Within HSE, Ge5 S1 Se3 Te1 in R3m, no. 160 is found to have an energy of formation of -0.13 eV per atom.

Within WC, Ba2AlAu in P3m1 is found to have an energy of formation of -0.30 eV per atom.

Mg1 Ti1 Zr2 in P4/mmm, no. 123 was studied in OFR2, where its energy of formation equals -0.01 eV per atom.

Within GGA-PBEsol, ZnPb2Se3 in P-3m1 is found to have an energy of formation of -0.46 eV per atom.

MgZn3S2Se2 in Pm was studied in HSE, where its energy of formation equals -1.03 eV per atom.

Within SevenNet-0+D3(BJ) (machine-learned potential), Ca1 Cd1 O6 Sn2 in Imm2, no. 44 is found to have an energy of formation of -1.96 eV per atom.

VH4O2Br2 in C2/m was studied in GGA-PBEsol (remark: not the ground state), where its energy of formation equals -1.04 eV per atom.

Hf4 In1 Nb4 Zn1 in Cmmm, no. 65 was studied in rev-vdW-DF2, where its energy of formation equals -0.11 eV per atom.

Within WC, Ti3N in P6322 is found to have an energy of formation of -1.19 eV per atom.

Within rVV10, Ag1 O3 Se1 in P1̄, no. 2 is found to have an energy of formation of -0.53 eV per atom.

Within PET-OMat-S (machine-learned potential), Cd2 Hg1 S2 Te1 in Imm2, no. 44 is found to have an energy of formation of -0.42 eV per atom.

Ni1 Pd1 Sn1 in P4₂/mmc, no. 131 was studied in HSE, where its energy of formation equals -0.33 eV per atom.

Li4 Rb4 Se3 Te1 in I4mm, no. 107 was studied in r²SCAN, where its energy of formation equals -1.34 eV per atom.

Within vdW-DF3-opt2, HfZrMoCu in P4mm is found to have an energy of formation of -0.14 eV per atom.

Cu1 Sn1 Ti1 in P6₃mc, no. 186 was studied in SCAN (remark: doubtful: it includes the strain energy of another functional's geometry), where its energy of formation equals -0.31 eV per atom.

C5 Nb1 Si3 Ti1 in P3m1, no. 156 was studied in GGA-PBEsol, where its energy of formation equals -0.01 eV per atom.

Within PET-OMat-S (machine-learned potential), Ti2IrNiCu2Al2 in P-4m2 is found to have an energy of formation of -0.57 eV per atom.

Within MACE-MPA-0 (machine-learned potential), Ag1 Bi1 Zn1 in C2/m, no. 12 is found to have an energy of formation of 0.05 eV per atom.

Within HSE, stannite Cu₂ZnGeSe₄ in I4̄2m, no. 121 (remark: doubtful: it includes the strain energy of another functional's geometry) is found to have an energy of formation of -0.49 eV per atom.

Al1 Cu2 Ga1 O4 in P3̄m1, no. 164 (1 + 1 superlattice) was studied in r²SCAN, where its energy of formation equals -1.93 eV per atom.

Within rSCAN, Ga1 O2 Sn1 in R3̄m, no. 166 (remark: doubtful: it includes the strain energy of another functional's geometry) is found to have an energy of formation of -1.55 eV per atom.

Ca1 F6 Ti1 in Fm3̄m, no. 225 was studied in r²SCAN+D3(BJ), where its energy of formation equals -3.91 eV per atom.

Within LAK, S1 Se7 V2 W2 in P3m1, no. 156 (remark: doubtful: it includes the strain energy of another functional's geometry) is found to have an energy of formation of -0.64 eV per atom.

C8 Mo2 Si3 Ti3 in P3m1, no. 156 was studied in BEEF-vdW, where its energy of formation equals 0.05 eV per atom.